DFT results

Ru(0001), with a quarter layer of O in hcp hollows (2×2), C atom (in C2H6N; bonded to 3 H and N; C-N 1.47 Å) of the adsorbed product of the step Hf(NMe2)4 → Hf(NMe2)3* + NMe2*, coverage 0.99 per nm²; RPBE ΔSCF on r2SCAN+rVV10 geometries (remark: not checked against measurements; the product may have lower forms); ΔBE(C 1s) vs. C bonded to 3 H and N in Hf(NMe2)4(g) after adding Φ of the adsorbate-free surface -0.65 eV
(101) face of alpha-cristobalite SiO2 carrying 4.9 hydroxyls per square nanometre as single silanols, C atom (in C12H29HfO4; bonded to H, O and 2 C; C-O 1.46 Å, C-C 1.51 to 1.52 Å) of reacted Hf(OiPr)4 (turned into C12H29HfO4 (with H from the slab, on O)), surface coverage 0.61 nm⁻²; PBEsol ΔSCF on r2SCAN+rVV10 geometries (remark: not checked against measurements; other products may be lower); core-level C 1s binding-energy shift (relative to C bonded to H, O and 2 C in gaseous Hf(OiPr)4) 0.21 eV